Ta3Al3C5 (P63/mmc), at 10 GPa | MACE-MPA-0 (machine-learned potential) | mean atomic volume: 10.8 Å³ per atom